Simulation summary

crystal	space group	system	theory	contrast of the reflectance between polarisations at 555 nm [points]
Zr₃Al₃C₅	#194	wavelength: 555, thickness: 200	DFT-PBEsol	10
NaBa2O	Cmme	wavelength: 555, thickness: 200	DFT-PBEsol	18
NiAs-type scandium monotelluride	#194	-	DFT-r2SCAN	3
La₄TaN₅	#79	-	DFT-r2SCAN	3
ScHfPd₆	#123	-	DFT-r2SCAN	0
Tm₃InN	#221	-	r²SCAN+rVV10	0
rock-salt scandium monoselenide	#225	-	DFT-r2SCAN	0
Sr4Ir3C5	C2/m	-	DFT-r2SCAN	14